Computed values

crystal	system	functional	remark	result
C$_{2}$H$_{5}$ transfer from adsorbed Al(CH$_{3}$CH(CH$_{3}$)O)(C$_{2}$H$_{5}$) to the Al-terminated Al$_{3}$Ti(110) surface leaving adsorbed Al(CH$_{3}$CH(CH$_{3}$)O)	-	harmonic transition-state theory on RPBE//rev-vdW-DF2	-	log10(k$_{f}$/s⁻¹) at 200 °C 5.2; log10(k$_{f}$/s⁻¹) at 300 °C 6.6; log10(k$_{f}$/s⁻¹) at 400 °C 7.6; log₁₀(k_−1/s⁻¹), reverse step, per site with θ = 1 for each reacting adsorbate, T = 300 °C 11.4
wurtzite ZnO	carbon on the oxygen site (CO), charge 0, spin 1, about C1 symmetry, nucleus: Zn with 3 O at 1.96 to 1.98 Å and 1 C at 2.05 Å, 2.05 Å from the atom with the most spin	PBEsol on HSE06 geometries	the isotropic part lacks core polarization	⁶⁷Zn isotropic hyperfine interaction A$_{iso}$ 20.9 MHz; ⁶⁷Zn anisotropic hyperfine constant b (A∥ = a + 2b) 5.28 MHz